{"compound": "Ag₃NiBr₈", "space_group": "No. 12", "method": "r2SCAN+U+rVV10", "exfoliation energy [meV/Å²]": 15.5, "exfoliation energy [meV/atom]": 68, "layer states at Fermi level [per eV per atom]": 0.45, "layer work function [eV]": 6.56, "layer net moment [μB per formula unit]": 3.97}
{"compound": "NdRh₃C", "space_group": "No. 221", "system": "(111) face, half a layer of C termination above NdRh₃", "method": "DFT-r2SCAN", "tensile surface stress averaged over directions [N/m]": 2.1}
{"compound": "InSbS₃", "space_group": "No. 62", "system": "antimony on the indium site", "method": "r2SCAN+rVV10 with HSE06 band edges", "remark": "further charges may be stable", "transition level above valence band (+2/+1) [eV]": 0.95, "transition level below conduction band (+2/+1) [eV]": 1.19, "transition level above valence band (+1/0) [eV]": 0.95, "transition level below conduction band (+1/0) [eV]": 1.18}
{"compound": "Cr₅Ge₃", "space_group": "No. 140", "system": "P in dilute solid solution", "method": "DFT-r2SCAN", "remark": "it replaces Ge; with a chemical potential of -0.03 eV for the replaced atom", "heat of solution from its element [eV]": -0.73}